r²SCAN+U predicts that CoIrO3 (Pmn21) has an E_form of -1.10 eV/atom. DFT (r2SCAN) gives FeRuSi (Cmcm) an E_form of -0.35 eV/atom. DFT (r2SCAN) gives MgB2N2 (R-3m) an E_form of -0.69 eV/atom. r²SCAN+U predicts that HoCrTeO6 (P-31c) has an E_form of -2.42 eV/atom. DFT (r2SCAN) predicts that RbEuS2 (R-3m) has an E_form of -1.84 eV/atom. r²SCAN+rVV10 predicts that PdIn2SiSe6 (P1) has an E_form of -0.53 eV/atom. DFT (r2SCAN) gives Zr3MoN6 (Cmc21) an E_form of -1.38 eV/atom. DFT (r2SCAN) gives TlFeO2 (P21) an E_form of -1.33 eV/atom. DFT (r2SCAN) predicts that Nb3In6Si (Cm) has an E_form of -0.16 eV/atom. DFT (r2SCAN) predicts that Fe2BiO (I41/amd) has an E_form of -0.31 eV/atom. DFT (r2SCAN) gives MgNiBeSn (F-43m) an E_form of 0.12 eV/atom. r²SCAN+rVV10 predicts that LaAsTe (Pnma) has an E_form of -1.52 eV/atom. r²SCAN+rVV10 predicts that Zr3O7 (C2/m) has an E_form of -3.36 eV/atom. HSE06+D3 gives Cd2SbAs (Pca21) an E_form of -0.07 eV/atom. DFT (r2SCAN) predicts that PdGa2O5 (C2/m) has an E_form of -1.42 eV/atom. DFT (r2SCAN) gives CaSe (P63/mmc) an E_form of -2.25 eV/atom. In the lab, CaSe (Fm-3m) shows a formation enthalpy of -88 kcal/mol (298 K). DFT (r2SCAN) gives BaCa2MnPHF4 (R3m) an E_form of -2.82 eV/atom. DFT (r2SCAN) gives Hf3O5 (P21/m) an E_form of -3.51 eV/atom. r²SCAN+rVV10 gives SnSi2O5 (C2) an E_form of -2.63 eV/atom. DFT (r2SCAN) predicts that Sr3IrO5 (Immm) has an E_form of -2.25 eV/atom. r²SCAN+rVV10 predicts that Sn5Te4 (P-3m1) has an E_form of -0.24 eV/atom. r²SCAN+rVV10 gives MoMn2As2 (Cm) an E_form of -0.34 eV/atom. DFT (r2SCAN) gives Sm2MoMn2FeGe4 (P-4m2) an E_form of -0.54 eV/atom. r²SCAN+U+rVV10 predicts that NiW2O7 (P-1) has an E_form of -2.02 eV/atom.